r²SCAN+rVV10 run on Ba3SnN (P63/mmc) finished: formation enthalpy = -0.78 eV per atom
r²SCAN+rVV10 run on Mn1 Ni1 Te4 (P2/m) finished: formation enthalpy = -0.29 eV per atom